With r2SCAN+rVV10, we obtain for Cr2Mn [P-3m1] an electronic density of states near the Fermi level (within about 0.2 eV) of 1.202 states/eV per atom and an average Fermi velocity of 3.459 10⁵ m/s.